Formula & Symmetry & System & Functional & Remark & Surface energy per unit area [J m-2] \\
\hline
BaGa$_2$Ge$_2$ & P$\bar{3}$m1, trigonal & (10$\bar{1}$1) face, film thickness 10.0 Å & MACE-MPA-0 (machine-learned potential) & - & 0.41 \\
AuAg3In & R3m & (11-20) surface, 10.4 Å film & DFT-LDA & doubtful: it includes the strain energy of another functional's geometry & 1.16 \\
hexagonal Ni$_3$Sn & - & (10$\bar{1}$0) face, film thickness 13.6 Å & r2SCAN meta-GGA & - & 1.46 \\
MnSn & P6/mmm, hexagonal & (10$\bar{1}$1) face, film thickness 4.2 Å & optB86b-vdW & doubtful: it includes the strain energy of another functional's geometry & 1.56 \\